Simulation summary

r2SCAN+rVV10 predicts that a (001)-oriented Ag2MgSnSe4 surface (I-4, No. 82) (terminated by half a layer of AgMg over 2 Se) has a surface energy γ̄ (mean of top and bottom surfaces) of 0.51 J/m2, an occupied surface-state energy relative to the VBM of 0.30 eV and a mean direction-averaged surface stress (tensile positive) of 0.2 N/m.
r2SCAN meta-GGA predicts that a (10-10)-oriented VFeB surface (P-62m, No. 189) (terminated by Fe over B and, on the other side, terminated by VFeB over Fe) has a surface energy γ̄ (mean of top and bottom surfaces) of 3.52 J/m2 and a mean direction-averaged surface stress (tensile positive) of 2.5 N/m.
r2SCAN+rVV10 gives a (110)-oriented Cu2ZnSnTe2Se2 surface (C2, No. 5) (terminated by half a layer of Te over Zn and, on the other side, terminated by half a layer of Te over Cu) a surface energy γ̄ (mean of top and bottom surfaces) of 0.64 J/m2 and a mean direction-averaged surface stress (tensile positive) of 0.6 N/m.
r2SCAN meta-GGA gives a (0001)-oriented Zr3Al3C5 surface (P63/mmc, No. 194) (terminated by Al over C and, on the other side, terminated by AlC over Al) a surface energy γ̄ (mean of top and bottom surfaces) of 1.78 J/m2 and a mean direction-averaged surface stress (tensile positive) of 2.5 N/m.
r2SCAN meta-GGA predicts that the (001) surface of TiTaGe2Sb2 (P4mm) (ending in Sb over Ti and, on the other side, ending in Sb over Ta) has a surface energy γ̄ (mean of top and bottom surfaces) of 0.90 J/m2 and a mean direction-averaged surface stress (tensile positive) of 1.8 N/m.
r2SCAN meta-GGA gives a (210)-oriented Ta4C3N surface (Pm-3m, No. 221) (terminated by TaC (out of Ta2CN) over Ta2C2 and, on the other side, terminated by TaN (out of Ta2CN) over Ta2C2) a surface energy γ̄ (mean of top and bottom surfaces) of 2.47 J/m2 and a mean direction-averaged surface stress (tensile positive) of 2.6 N/m.
r2SCAN meta-GGA gives a (001)-oriented CeAu4Si2 surface (Cmmm, No. 65) (terminated by CeAu2 over Au2Si2 and, on the other side, terminated by Au2Si2 over CeAu2) a surface energy γ̄ (mean of top and bottom surfaces) of 1.17 J/m2 and a mean direction-averaged surface stress (tensile positive) of 2.2 N/m.
r2SCAN meta-GGA predicts that a (0001)-oriented TaNiP8 surface (P-31c, No. 163) (terminated by Ni over P and, on the other side, terminated by P over 3 P) has a surface energy γ̄ (mean of top and bottom surfaces) of 1.04 J/m2 and a mean direction-averaged surface stress (tensile positive) of 1.0 N/m.